Calculated properties

We ran r2SCAN on a sheet of Hf3VSe8 (remark: doubtful) and found that its density of states within about 0.2 eV of the Fermi level is 0.519 states/eV per atom.

We ran PBE+D3(BJ) on ZrSnSSe₃ [P3m1] and found that its energy of formation is -0.93 eV/atom.